DFT results

r2SCAN+rVV10 run on dried amorphous SiO2, with strained, exposed Si and 1.4 free OH per nm², reaction B2H6 → B2H5* + H* (in which further bonds part too, opening one of the surface's Si-O bonds), 1.45 nm² cell (remark: this method missed its lab check on barriers; one patch of a glass that a learned potential made; the slab has a lower form) finished: surface reaction barrier starting from the adsorbed state = 0.56 eV, saddle-point energy relative to the isolated reactants = 0.17 eV